Computed values

Within DFT (PBEsol), a neutral Li vacancy in FrLiWO4 (I-4) (28-atom cell) is found to have a net spin magnetic moment per cell of 1 Bohr magnetons and a largest single-site spin moment (m_max) of 0.071 Bohr magnetons. S_{Te} (next to 3 As) in Sn2As2Te5 (P-3m1, no. 164) (1 in 20) was studied in HISS, where its calculated largest energy gap near the Fermi level equals 0.488 eV and its calculated gap between the highest occupied and lowest unoccupied levels equals 0.488 eV. InNiGe (F-43m, no. 216) was studied in DFT (PBEsol), where its single-crystal elastic constant C44 equals 29.07 GPa, its Poisson's ratio (Voigt–Reuss–Hill average) equals 0.353, its aggregate compressional wave velocity V_P equals 4.332 km/s, its polycrystalline transverse sound velocity equals 2.065 km/s and its Θ_D (elastic) equals 268.1 K. Within r2SCAN+SOC, the (101) facet of Sr4Mg5La (P4/mmm, no. 123) (12.0 Å film) is found to have a work function Φ of 2.9 eV. Within r2SCAN+rVV10, Bi substituting for Zn in wurtzite ZnS (P63mc) (1 in 18) is found to have a net spin magnetic moment per cell of 1 Bohr magnetons and a largest single-site spin moment (m_max) of 0.267 Bohr magnetons. Within PET-OMat-S (machine-learned potential), the (10-10) facet of Mg6PtAg2 (P-3m1, no. 164) (8.1 Å film) (remark: doubtful: the cells may differ in a second way, such as a distortion that only some of them made, so their differences needn't come from the stated change) is found to have a surface energy of 0.8 J/m². Within HSE06 hybrid DFT, the (110) facet of SrMgLaIn (P4mm, no. 99) (5.6 Å film) is found to have an electronic DOS in a window of about ±0.2 eV centered on the Fermi energy of 0.814 states/eV per atom. IrNiCu4Ag (Cm, no. 8) was studied in DFT (PBEsol), where its volume equals 12 Å3/atom. A neutral In vacancy (site 1 of 2) in In2Al2BAs5 (R3m) (40-atom cell, from the pure elements) was studied in AM05 (remark: doubtful: it includes the strain energy of another functional's geometry), where its ΔE_f equals 1.7 eV. Within DFT-LDA, Bi substituting for Co in Co2C (Pnnm) (1 in 16) is found to have an electronic DOS in a window of about ±0.4 eV centered on the Fermi energy of 0.931 states/eV per atom. Within DFT (PBEsol), CaCu2GeSe4 (I-42m) is found to have an incompressibility of 55 GPa. Within HSE06 hybrid DFT, Va_{Ru}^× in BaRuRhP2 (I-4m2, no. 119) (25-atom cell) is found to have an electronic DOS in a window of about ±0.4 eV centered on the Fermi energy of 0.310 states/eV per atom. Within rev-vdW-DF2, the (100) facet of Pd4AuSn (C2/m, no. 12) (12.5 Å film) is found to have an electronic DOS in a window of about ±0.2 eV centered on the Fermi energy of 0.466 states/eV per atom. Within r2SCAN+D3(BJ)-ATM, silver thioarsenate (Pmn2_1, no. 31) is found to have a formation energy of -0.2 eV atom⁻¹. Within HISS+SOC, a two-dimensional crystal of Nb2WS4Se2 (Cm, no. 8) (1 layer) is found to have a calculated energy gap of 0.0 eV. Within rev-vdW-DF2, Ge_{Se}^× (site 1 of 7) in Sn2Ge2SSe7 (P3m1, no. 156) (36-atom cell) (remark: doubtful: a label or description may not fit the structure that was computed) is found to have an electronic DOS in a window of about ±0.4 eV centered on the Fermi energy of 0.285 states/eV per atom. Mn3CuO4 (Fmmm, no. 69) was studied in rMS-RPBEl (remark: doubtful: it includes the strain energy of another functional's geometry), where its E_mix (ref. CuO and MnO, both P42/mmc) equals -84.50 meV/atom. Within DFT (PBEsol), the (100) facet of Rb2TiCl4Br2 (I4/mmm, no. 139) (10.7 Å film) is found to have a surface energy of 0.1 J/m². La3MnInS7 (P6_3, no. 173) was studied in r2SCAN meta-GGA (remark: not the ground state), where its incompressibility equals 54 GPa. Within DFT (PBEsol), Pd_{Ir} in iridium dioxide (P4_2/mnm, no. 136) (1 in 8) is found to have an energy of substitution of 1.3 eV. The (100) facet of Mg2Zn3S4Se (I-4m2, no. 119) (3.9 Å film) was studied in PET-MAD-S 1.6 (machine-learned potential), where its surface energy equals 0.5 J/m². Within mBEEF, a neutral Li interstitial in Na2NiH4 (I4/mmm) (35-atom cell) is found to have an electronic DOS in a window of about ±0.4 eV centered on the Fermi energy of 0.166 states/eV per atom. A neutral Rh vacancy in B2 RhGa (Pm-3m) (32-atom cell) was studied in r2SCAN meta-GGA, where its average outward movement of the atoms coordinating the defect site equals -0.105 Å and its maximum host-atom displacement equals 0.105 Å. Va_{Pd}^× in RaPdO2 (Cmcm, no. 63) (32-atom cell) was studied in SCAN (remark: doubtful: the moment doesn't fit the electron count, so bands are partly filled on this k-mesh), where its net spin magnetic moment per cell equals 1.266 Bohr magnetons and its largest single-site spin moment (m_max) equals 0.290 Bohr magnetons. In2Ga3Al2N7 (Cm, no. 8) was studied in DFT (PBEsol), where its incompressibility equals 172 GPa. Within DFT (PBEsol), Ti4Ru2NiPtBi4 (I-4, no. 82) is found to have a formation energy of -0.4 eV atom⁻¹. A two-dimensional crystal of Ta3Mo3S5NSe6 (far pair) was studied in DFT (PBEsol) (remark: doubtful), where its work function Φ equals 5.8 eV. Nb3GaC2 (P63/mmc) was studied in r2SCAN meta-GGA, where its electronic DOS in a window of about ±0.4 eV centered on the Fermi energy equals 0.288 states/eV per atom. Ag2Sn3SiAs6 (P1, no. 1) was studied in r2SCAN meta-GGA, where its Voigt–Reuss–Hill shear modulus equals 24.18 GPa, its Young's modulus (Voigt–Reuss–Hill average) equals 63.78 GPa, its maximum zone-centre vibrational frequency of the computational cell equals 370.4 cm^-1, its E_mix (ref. AgSn2As3 and AgSi2As3, both Cc) equals 7.417 meV/atom, its Poisson's ratio (Voigt–Reuss–Hill average) equals 0.319 and its aggregate compressional wave velocity V_P equals 4.057 km/s. The (100) facet of CaPtSiGe2 (I4mm, no. 107) (4.4 Å film) was studied in HSE06 hybrid DFT, where its calculated energy gap equals 0.0 eV. A two-dimensional crystal of Mo3S5Te was studied in GW (G₀W₀@r2SCAN), where its calculated largest energy gap near the Fermi level equals 2.349 eV and its calculated gap between the highest occupied and lowest unoccupied levels equals 2.349 eV. Within HSE06 hybrid DFT, Na3LiN12 (C2/m, no. 12) is found to have an electron band mass of 1.02 m₀.